[optB86b-vdW] A15 Ti3Ir in Pm-3n: density of states within about 0.4 eV of the Fermi energy = 1.360 states/eV per atom
[PBEsol] PdMnP(1 0 0) slab in No. 129, 9.1 Å film: electron work function = 4.53 eV
[PBEsol] manganese aluminum in No. 221, Ta_Al center, 1 in 16: density of states within about 0.4 eV of the Fermi energy = 0.929 states/eV per atom, DOS spin polarization near EF = -75.96 %, maximum atom-resolved spin moment = 1.946 Bohr magnetons
[HSE06] SmNaTe2(11-20) slab in No. 166, 4.5 Å film: maximum atom-resolved spin moment = 5.204 Bohr magnetons
[r2SCAN] cubic barium stannate: computed maximum bandgap in the neighbourhood of the Fermi energy = 1.549 eV, computed HOMO-LUMO energy gap ΔEHL = 1.549 eV; vs experiment: band gap 3.0 eV (cubic perovskite, indirect, approximate)
[PBEsol] A15 RhCr3 in No. 223, Y_Cr center, 1 in 24 (remark: doubtful: the cells may differ in a second way, such as a distortion that only some of them made, so their differences needn't come from the stated change): energy of substitution = 2.01 eV
[PBEsol] cubic pyrochlore calcium pyrotantalate, Na_Ca center, 1 in 8: net spin magnetic moment per cell = 1 Bohr magnetons, maximum atom-resolved spin moment = 0.334 Bohr magnetons
[PET-MAD-S 1.6 (machine-learned potential)] InPt2Ba2(0 1 0) slab in No. 15, 9.3 Å film: specific surface energy = 0.81 J m⁻²